First-principles data

Compound; Symmetry; System; Functional; Remark; Result
Mo3TaS8; P-6m2; -; GFN1-xTB (tight binding); doubtful: it relaxed to a cell whose proportions differ from the given one's by over 8%; DOS within ~0.4 eV of E_F 0.222 states/eV per atom
ordered Ta0.2Nb0.8N; Amm2; Zr_Nb (site 1 of 4), 12.5% Zr substitution; r2SCAN; -; DOS within ~0.4 eV of E_F 0.206 states/eV per atom
HfNbTe4; P-6m2; Hf_Nb (q = 0), supercell of 24 atoms; r2SCAN+rVV10; -; DOS within ~0.4 eV of E_F 0.459 states/eV per atom
TiNbSi4; F222; Zr substituting for Ti, 16.7% Zr; LDA; -; DOS within ~0.4 eV of E_F 0.264 states/eV per atom
C54 TiGe2; Fddd; neutral Ge vacancy, 36-atom cell; r2SCAN; -; DOS within ~0.4 eV of E_F 0.414 states/eV per atom
Ti2WHfO8; Pm; -; LDA; -; DOS within ~0.4 eV of E_F 0.140 states/eV per atom
Mn2SbBi; P-6m2; Pb_Bi, 12.5% Pb substitution; PBE; -; "DOS within ~0.4 eV of E_F 0.563 states/eV per atom; spin polarisation in the vicinity of the Fermi level -8.09 %; cell spin magnetic moment 53.81 μ_B; maximum site-projected spin moment 3.449 μ_B"
CSi3; P3m1; As_Si (next to 1 C), sublattice concentration 1/27; LDA; -; DOS within ~0.4 eV of E_F 0.215 states/eV per atom
hexagonal WC; P-6m2; neutral W vacancy, 36-atom cell; SCAN; -; DOS within ~0.4 eV of E_F 0.236 states/eV per atom
ordered Hf0.5Ti0.5S0.5Se1.5; P3m1; Ti_i (q = 0), supercell of 24 atoms; PBE+D3(BJ); -; DOS within ~0.4 eV of E_F 0.425 states/eV per atom
MoSeTe; Pmn2_1; -; LDA; -; DOS within ~0.4 eV of E_F 0.355 states/eV per atom
Ga3AsSb2; P3m1; V_Sb (q = 0) (site 1 of 2), supercell of 24 atoms; LAK; doubtful; DOS within ~0.4 eV of E_F 0.142 states/eV per atom
HfZr2TiN4; R3m; -; PBE; -; DOS within ~0.4 eV of E_F 0.362 states/eV per atom
ZnPdBe4; F-43m; Ni_Zn, sublattice concentration 1/4; vdW-DF-C09; -; DOS within ~0.4 eV of E_F 0.180 states/eV per atom
Al2In4N5P; Cm; -; PBEsol; -; DOS within ~0.4 eV of E_F 0.063 states/eV per atom
pyrite PdSe2; -; Sb_Se, 12.5% Sb substitution; PBE; -; DOS within ~0.4 eV of E_F 0.544 states/eV per atom